Computed values

Compound; Symmetry; System; Functional; Distance from the Mo atom to its nearest neighbour, Se (charge +3) [Å]; Distance from the Mo atom to its nearest neighbour, Se (charge +2) [Å]; Distance from the Mo atom to its nearest neighbour, Se (charge +1) [Å]; Distance from the Mo atom to its nearest neighbour, Se (charge 0) [Å]; Distance from the Mo atom to its nearest neighbour, Se (charge -1) [Å]
2H-WSe2; P63/mmc; interstitial Mo; HSE06; 2.56; 2.58; 2.63; 2.42; 2.37